formula; symmetry; case; functional; remark; change in the relaxed work of separation per Ca atom (its segregation energy from the crystal to the new surface, negative if it embrittles) [eV]; relative change in the relaxed work of separation (from the pure crystal's) [%]
Ir; Fm-3m, No. 225; cleavage fracture on a (111) plane decorated with Ca_Ir substitutional defects, 3.91 Ca per nm² or 1 per 4 primitive cells of the plane, neutral cell, cut between atomic planes 2.22 Å apart; PBEsol on rescaled r²SCAN geometries; the same calculation in r2SCAN missed its lab check; -2.13; -25.2